PET-MAD-S 1.6 (machine-learned potential) gives Be2Cd2SeTe3 [Amm2] a lowest zone-center optical phonon frequency (negative if imaginary) of 38.06 cm-1.
GGA-PBEsol gives CuPtHf4 [P4/mmm] a lowest zone-center optical phonon frequency (negative if imaginary) of 61.04 cm-1, a ρab (phonon-limited, 300 K) of 30.95 μΩ-cm, an e-ph resistivity at 300 K (I ∥ c) of 61.45 μΩ-cm, a total EPC strength λ of 0.477 and an electronic MFP λe (T = 300 K) of 6.207 nm.